Computed values

Formula; System; Theory; Remark; Quadrupole coupling C_Q of ⁷¹Ga [MHz]
a-InGaZnO4 (cooling rate 3 K/ps); Ga atom (bonded to 4 O at 1.83 to 1.88 Å) (the lower in coupling of 2 such), defect-free, melt-quenched sample 8; LAK on r2SCAN geometries; "such values missed their lab check; a learned potential made the glass"; -15.5